r2SCAN gives the SbVO4 (001) surface (space group P2_1/c) (5.2 Å film) (remark: not the ground state) a maximum atom-resolved spin moment of 0.000 μ_B.
r2SCAN+SOC gives intermetallic Mg2NbRh4In (space group P4/mmm) an average DOS within approximately ±0.4 eV of the Fermi level of 0.308 states/eV per atom.
r2SCAN predicts that the ordered GeHf0.5Ti0.5O3 (11-20) surface (space group R3m) (5.6 Å film) has a specific surface energy of 0.51 J/m2.
r2SCAN predicts that the intermetallic La2Cu2Ga (101) surface (space group P4/mbm) (3.5 Å film) has an average DOS within approximately ±0.2 eV of the Fermi level of 0.736 states/eV per atom.
r2SCAN predicts that a cadmium atom occupying a bismuth lattice site (Cd_Bi) (site 1 of 2) in calcium bismuth ruthenium oxide (CaBi2RuO6) (space group R3) (1 in 6) has an average DOS within approximately ±0.4 eV of the Fermi level of 0.271 states/eV per atom, a near-E_F spin polarization of -99.27 %, a net magnetic moment of the simulation cell (spin only) of 7 μ_B and a maximum atom-resolved spin moment of 1.522 μ_B.
SOGGA11 predicts that a chlorine atom occupying a tellurium lattice site (Cl_Te) in WC-type ZrTe (1 in 18) has an average DOS within approximately ±0.4 eV of the Fermi level of 0.407 states/eV per atom.
HSE06 gives a neutral Ga interstitial in Ca2ZnGa4Al3 (space group P-4m2) (30-atom cell) an average DOS within approximately ±0.4 eV of the Fermi level of 0.215 states/eV per atom.
MACE-MPA-0+D3(BJ) (machine-learned potential) gives Te4O4SeS3 (space group Cm) a bulk modulus of 32 GPa.
BEEF-vdW gives the intermetallic CoAg3Cu2 (11-20) surface (space group P3m1) (8.2 Å film) an E_vac − E_F of 4.41 eV.
r2SCAN+rVV10 gives a 2D form of calcium lead bromide (CaPb2Br6) (space group C2/m) (1 layer) an E_vac − E_VBM of 7.26 eV.
PBEsol predicts that the intermetallic Hf5NbFe4 (101) surface (space group P4/mmm) (6.1 Å film) (remark: doubtful) has an average DOS within approximately ±0.2 eV of the Fermi level of 1.177 states/eV per atom.
HLE17 predicts that Ni substituting for Zn (site 1 of 3) in Mg3CdZn4O8 (space group C2) (1 in 8) has a theoretical largest spacing between adjacent energy levels near the Fermi level of 1.711 eV and a theoretical energy gap between occupied and unoccupied states of 1.711 eV.
r2SCAN predicts that Co substituting for Ni in PtNiCu2 (space group I4/mmm) (1 in 8) has a lattice parameter a of 3.664 Å and a c-axis lattice parameter of 7.335 Å.
HSE06 predicts that the (11-20) surface of MnSb2O6 (space group P-31m) (5.2 Å film) (remark: doubtful: the cell's symmetry or starting geometry may have kept it from a lower structure) has a magnetization M of 0.33 μB/atom.
r2SCAN+D3(BJ) gives a 2D form of SbSe2 (space group P-3m1) (3 layers) a cleaving energy of 0.37 J/m2.
HSE06 gives a niobium atom occupying a scandium lattice site (Nb_Sc) in scandium rhodium germanide (Sc4Rh7Ge6) (space group Im-3m) (1 in 8) an average DOS within approximately ±0.4 eV of the Fermi level of 0.314 states/eV per atom.